DFT results

Fe16Ga7Hf6 in I4/mmm, tetragonal was studied in r²SCAN, where its density ρ equals 9.78 g/cc, its signed distance to the hull of all other phases (positive above) equals 85 meV atom⁻¹, its cohesive energy of the solid equals 4.77 eV atom⁻¹ and its DOS(E_F) equals 0.75 per eV per atom.

In2S4Sc in Cmmm, orthorhombic was studied in r²SCAN, where its clean-limit London penetration depth (r2SCAN, with any spin-orbit correction) equals 60 nm, its r2SCAN superconducting coherence length in the clean limit, including any spin-orbit correction equals 7775 nm, its λ⟨ω²⟩ (r2SCAN, with any SOC correction) equals 193 meV² and its logarithmic average phonon frequency ω_log in r2SCAN, including any spin-orbit correction equals 20.7 meV.

As2Se2SiZn3 in P-4m2, tetragonal was studied in HSE06 with spin-orbit coupling where it matters, over all directions, where its CBM effective mass equals 0.17 m_0.

Within ensemble Monte Carlo (on r2SCAN's valleys corrected by HSE06), ordered Mg0.5Zn0.5O in R-3m, rhombohedral is found to have an electron mobility parallel to the electric field (Monte Carlo) of 240 cm²/Vs, an average carrier energy for electrons under a 300 kV/cm applied field of 0.104 eV, an electron ⟨v⟩ over the first 50 nm travelled at F = 300 kV/cm of 1.79 10⁷ cm/s and an electron drift velocity v_d at E = 300 kV/cm of 1.87 10⁷ cm/s.

Sr4Be2Al6O3(BO3)8 in R32 was studied in r²SCAN, where its magnetic moment equals 0.00 μB per atom.

FeNbO4 in P21212, orthorhombic was studied in r2SCAN+U, where its compression modulus equals 198 GPa.

Within r2SCAN+rVV10, Lu2OSn in P4/nmm, tetragonal is found to have a density ρ of 9.93 g/cc, a signed distance to the hull of all other phases (positive above) of 49 meV atom⁻¹, a cohesive energy of the solid of 5.91 eV atom⁻¹ and a DOS(E_F) of 0.12 per eV per atom.

Within PBEsol, with HSE06's band energies, ordered W0.5Mo0.5Se2 in P-6m2, hexagonal (carriers: holes) is found to have a μ_p along the axis of maximum hole mobility, from full matrix elements of 1100 cm²/Vs, a mobility of holes parallel to the basal plane of 1100 cm²/Vs, a mobility of holes in the c direction for tetragonal, trigonal or hexagonal symmetry of 110 cm²/Vs, a weighted hole mobility μ(m*_DOS/m_e)^(3/2) of 550 cm²/Vs, a momentum relaxation time τ_m for holes of 240 fs and an absolute value of the Seebeck coefficient S at p = 10¹⁸ cm⁻³ (p-type, same model) of 420 μV K⁻¹.

Within r2SCAN+rVV10, CsKSb in Pnma (temperature: 300) is found to have a largest principal value of the r2SCAN BTE lattice thermal conductivity tensor at 300 K of 0.47 W/(m K), a mean κ_lat at 300 K with no phonon–isotope scattering (r2SCAN phonon BTE) of 0.39 W/(m K), a four-phonon contribution to the total scattering rate of heat-carrying phonons at 300 K (BTE, r2SCAN) of 12.5 %, a phonon mean free path at which the normalized cumulative κ_L reaches 0.5 (BTE with r2SCAN, T = 300 K) of 11.6 nm, an aa component of the lattice thermal conductivity tensor at 300 K (BTE with r2SCAN force constants) of 0.28 W/(m K) and a κ_L along b at 300 K (r2SCAN, phonon BTE) of 0.47 W/(m K).

Within Boltzmann equation in PET-MAD, on a structure that the potential relaxed and DFT didn't, O4TiZn2 in I-42d, tetragonal (temperature: 300) is found to have a relative weight of the Wigner coherence term in κ_lat at 300 K (BTE with an ML interatomic potential) of 3.75 %, a relative contribution of four-phonon processes to the scattering of heat-carrying modes at 300 K, from the Boltzmann transport equation with a machine-learned potential of 10.1 %, a cutoff MFP giving half of the total lattice thermal conductivity at 300 K by the BTE with a machine-learned force field of 46.3 nm, a lattice contribution to the a-axis thermal conductivity at 300 K (MLFF + BTE) of 9.55 W/(m K), a κ_ph,b (300 K, MLIP + BTE) of 9.55 W/(m K) and a c-axis lattice thermal conductivity at 300 K from the Boltzmann transport equation with a machine-learned potential of 9.86 W/(m K).

Mg3In3As3Se2S in Pmm2 was studied in HSE06, where its magnetic moment equals 0.00 μB per atom.

Ga4Ru in Im-3m, cubic was studied in r2SCAN+rVV10, where its magnetic moment equals 0.00 μB per atom.